Calculated properties

SiO2(101) (α-cristobalite, 4.9 single silanols/nm²), band of the O-H stretch of weakly hydrogen-bonded OH bonded to Si (the higher in wavenumber of 2 such; 2 modes per cell) at the reacting site before the step O-H* + BCl3 → O-BCl2* + HCl, 1.6 nm² per periodic cell | GGA-PBEsol (remark: not checked against measurements; rough, from few k-points) | infrared band strength per cell, summed over the two in-plane axes 790 km/mol